Task: estimate the DFT (PBEsol) result for rutile TiO2 with 1 Ti replaced by Al and 1 interstitial hydrogen in a supercell of 8 formula units (lowest arrangement found, (110) film clamped to the lattice of MoO2, space group P1, the ideal rutile cell's axes a ≤ b, single domain at 0 K and fixed strain) (remark: the same calculation in r2SCAN+rVV10 missed its lab check; r2SCAN+rVV10 missed a lab check of how strain shifts anatase's soft mode; undoped rutile TiO2 comes out much too soft).
Answer: polarization induced by 1 MV/cm (normal to the film, in the softer sense) 5.25 μC/cm² and energy density stored at 1 MV/cm (normal to the film, in the softer sense) 2.72 J/cm³